Calculated properties

cesium hexachloroantimonate(V) (R-3), neutral Cs vacancy, 32-atom simulation cell, with respect to the elemental phases by GGA-PBEsol => E_f 5.66 eV